DFT results

Compound  Space group  Functional  VRH shear modulus G [GPa]  E_VRH [GPa]  Elastic stiffness coefficient c11 [GPa]  Elastic stiffness coefficient c12 [GPa]  Elastic stiffness coefficient c13 [GPa]  Elastic stiffness coefficient c33 [GPa]
AlGaZr4C2  P-6m2, no. 187  SevenNet-0 (machine-learned potential)  43.51  116.4  168.9  79.89  99.74  185.0